DFT results

Calculations on orthorhombic La3Ni (Pnma, No. 62) with r2SCAN meta-GGA yield a unscreened plasma energy of free electrons of 2.26 eV, a least unscreened plasma energy over polarisations of 2.16 eV, a lowest plasmon of 10.39 eV, a plasmonic quality −ε1/ε2 at 633 nm of 0.37, a sunlight absorbed by an opaque piece of 34 % and a daylight through a 10 nm film of 21 %.

With r2SCAN meta-GGA, we obtain for orthorhombic CuAuSi (Fmmm, No. 69) a unscreened plasma energy of free electrons of 4.62 eV, a least unscreened plasma energy over polarisations of 3.78 eV, a lowest plasmon of 17.19 eV, a plasmonic quality −ε1/ε2 at 633 nm of 0.03, a sunlight absorbed by an opaque piece of 41 % and a daylight through a 10 nm film of 17 %.

Calculations on monoclinic Sc8RuIr2 (C2/m, No. 12) with r2SCAN meta-GGA yield a unscreened plasma energy of free electrons of 2.14 eV, a least unscreened plasma energy over polarisations of 1.65 eV, a lowest plasmon of 12.77 eV, a sunlight absorbed by an opaque piece of 50 %, a daylight through a 10 nm film of 26 % and a width of hyperbolic range of 0.00 eV.

Calculations on orthorhombic Tb2Ni2Sn (Immm, No. 71) with r2SCAN meta-GGA yield a unscreened plasma energy of free electrons of 3.61 eV, a least unscreened plasma energy over polarisations of 2.96 eV, a lowest plasmon of 14.15 eV, a plasmonic quality −ε1/ε2 at 633 nm of 0.07, a sunlight absorbed by an opaque piece of 44 % and a daylight through a 10 nm film of 25 %.

Calculations on monoclinic RhPdCu3 (Cm, No. 8) with r2SCAN meta-GGA yield a unscreened plasma energy of free electrons of 4.18 eV, a least unscreened plasma energy over polarisations of 3.27 eV, a plasmonic quality −ε1/ε2 at 633 nm of 0.68, a sunlight absorbed by an opaque piece of 29 %, a daylight through a 10 nm film of 22 % and a width of hyperbolic range of 0.00 eV.

With r2SCAN meta-GGA, we obtain for orthorhombic Hf2Zn2Sn (Cmmm, No. 65) a unscreened plasma energy of free electrons of 3.66 eV, a least unscreened plasma energy over polarisations of 3.42 eV, a lowest plasmon of 16.04 eV, a plasmonic quality −ε1/ε2 at 633 nm of 0.01, a sunlight absorbed by an opaque piece of 44 % and a daylight through a 10 nm film of 22 %.

Calculations on tetragonal Sr2Ag4InSn3 (P-4m2, No. 115) with r2SCAN meta-GGA yield a unscreened plasma energy of free electrons of 5.09 eV, a least unscreened plasma energy over polarisations of 4.48 eV, a lowest plasmon of 11.06 eV, a plasmonic quality −ε1/ε2 at 633 nm of 0.95, a sunlight absorbed by an opaque piece of 36 % and a daylight through a 10 nm film of 48 %.

With r2SCAN meta-GGA, we obtain for orthorhombic Tm2AlSi2 (Immm, No. 71) a unscreened plasma energy of free electrons of 4.34 eV, a least unscreened plasma energy over polarisations of 3.24 eV, a lowest plasmon of 15.84 eV, a sunlight absorbed by an opaque piece of 48 %, a daylight through a 10 nm film of 23 % and a width of hyperbolic range of 0.00 eV.

Calculations on orthorhombic TiAuZnAl (Pmmm, No. 47) with r2SCAN meta-GGA yield a unscreened plasma energy of free electrons of 4.04 eV, a least unscreened plasma energy over polarisations of 3.09 eV, a lowest plasmon of 13.97 eV, a plasmonic quality −ε1/ε2 at 633 nm of 0.09, a sunlight absorbed by an opaque piece of 44 % and a daylight through a 10 nm film of 32 %.

Calculations on tetragonal Pt5AgAs (P4/mmm, No. 123) with r2SCAN meta-GGA yield a unscreened plasma energy of free electrons of 5.58 eV, a lowest plasmon of 22.47 eV, a plasmonic quality −ε1/ε2 at 633 nm of 0.63, a sunlight absorbed by an opaque piece of 32 %, a daylight through a 10 nm film of 21 % and a width of hyperbolic range of 0.00 eV.

Calculations on orthorhombic Zr3NiIr2InGa2 (Amm2, No. 38) with r2SCAN meta-GGA yield a unscreened plasma energy of free electrons of 2.67 eV, a least unscreened plasma energy over polarisations of 1.14 eV, a lowest plasmon of 15.59 eV, a sunlight absorbed by an opaque piece of 45 %, a daylight through a 10 nm film of 20 % and a width of hyperbolic range of 0.13 eV.

Calculations on Cu3Ag (C2/c) with r2SCAN meta-GGA yield a unscreened plasma energy of free electrons of 8.45 eV, a least unscreened plasma energy over polarisations of 8.13 eV, a lowest plasmon of 8.96 eV, a plasmonic quality −ε1/ε2 at 633 nm of 1.7, a sunlight absorbed by an opaque piece of 18 % and a daylight through a 10 nm film of 44 %.

With r2SCAN meta-GGA, we obtain for Ta3Nb7 (C2/m) a unscreened plasma energy of free electrons of 7.59 eV, a least unscreened plasma energy over polarisations of 7.51 eV, a lowest plasmon of 13.61 eV, a plasmonic quality −ε1/ε2 at 633 nm of 0.15, a sunlight absorbed by an opaque piece of 31 % and a daylight through a 10 nm film of 28 %.

With r2SCAN meta-GGA, we obtain for tetragonal La3Sn4Bi (I4/mcm, No. 140) a unscreened plasma energy of free electrons of 2.41 eV, a least unscreened plasma energy over polarisations of 2.14 eV, a lowest plasmon of 12.88 eV, a sunlight absorbed by an opaque piece of 45 %, a daylight through a 10 nm film of 21 % and a width of hyperbolic range of 0.00 eV.

Calculations on tetragonal ordered NiGa0.75Al0.25 (P4/mmm, No. 123) with r2SCAN meta-GGA yield a unscreened plasma energy of free electrons of 7.09 eV, a least unscreened plasma energy over polarisations of 6.82 eV, a lowest plasmon of 17.91 eV, a sunlight absorbed by an opaque piece of 39 %, a daylight through a 10 nm film of 36 % and a width of hyperbolic range of 0.00 eV.

With r2SCAN meta-GGA, we obtain for tetragonal CaYRhPd (P4mm, No. 99) a unscreened plasma energy of free electrons of 3.22 eV, a least unscreened plasma energy over polarisations of 2.69 eV, a lowest plasmon of 10.81 eV, a plasmonic quality −ε1/ε2 at 633 nm of 0.85, a sunlight absorbed by an opaque piece of 35 % and a daylight through a 10 nm film of 42 %.